r2SCAN+rVV10+SOC gives La2Ni4AlP3 (P-4m2) a density of states within about 0.4 eV of the Fermi level of 0.534 states/eV per atom.
r²SCAN predicts that Fe9Al8In4 (P1) has a density of states within about 0.4 eV of the Fermi level of 0.401 states/eV per atom, a spin polarisation near the Fermi level of -38.72 %, a largest spin moment on one atom of 2.604 μB and an energy of mixing from Fe3Al4 and Fe3In4 in the C2/m structure of 44.17 meV/atom.
LDA gives the neutral Vac<sub>Si</sub> defect (next to 4 C) in tetragonal C1 Si2 (I-4m2, No. 119) (54-site supercell) a density of states within about 0.4 eV of the Fermi level of 0.177 states/eV per atom.
HSE06 gives the neutral Vac<sub>C</sub> defect in hexagonal ordered Ta<sub>2</sub>CSi<sub>0.5</sub>Ge<sub>0.5</sub> (P-6m2, No. 187) (32-site supercell) a density of states within about 0.4 eV of the Fermi level of 0.321 states/eV per atom.
r²SCAN predicts that the neutral Vac<sub>Pd</sub> defect in hexagonal Hf1 Pd1 Sn1 (P6<sub>3</sub>mc, No. 186) (36-site supercell) has a density of states within about 0.4 eV of the Fermi level of 0.233 states/eV per atom.
HSE06 predicts that anti-ReO3-type Na<sub>3</sub>N has a density of states within about 0.4 eV of the Fermi level of 0.612 states/eV per atom.
r2SCAN+D3(BJ)-ATM gives the neutral Vac<sub>C</sub> defect in Ti<sub>3</sub>ZnC<sub>2</sub> MAX phase (48-site supercell) a density of states within about 0.4 eV of the Fermi level of 0.466 states/eV per atom.
PBEsol gives a neutral Pd-on-Sb antisite in PdCu4Sb (F-43m) (24-atom cell) a density of states within about 0.4 eV of the Fermi level of 0.418 states/eV per atom.